DFT results

formula; case; theory; remark; result
a-In-Zn-O (cation ratio In:Zn = 1:2); "O atom (bonded to 3 In and 2 Zn; 3.30 Å from the defect) at an O vacancy with one H 2.4 Å away (charge -1; as H on metal; the missing O was bonded to 2 In and 2 Zn; the metals nearest to the vacant site are In at 1.8 Å, Zn at 2.2 Å, In at 2.4 Å, Zn at 2.4 Å and Zn at 3.5 Å)"; HSE06 on r²SCAN geometries; "such values missed their lab check; a learned potential made the glass; it may ionize in a larger cell; metals trap two of the electrons, and in HSE06 such forms are almost never as stable as charge +1"; ¹⁷O QCC (C_Q) 1.28 MHz
amorphous In-Zn oxide (In:Zn = 2:1); "O atom (bonded to 3 In; 3.65 Å from the defect) at an O vacancy (charge 0; the missing O was bonded to 3 In; nearest metals In at 1.7 Å, In at 2.1 Å, In at 3.4 Å, In at 3.6 Å and In at 3.8 Å)"; r2SCAN meta-GGA; "such values missed their lab check; a learned potential made the glass; it may ionize in a larger cell"; "¹⁷O QCC (C_Q) 5.10 MHz; quadrupole asymmetry parameter η 0.30"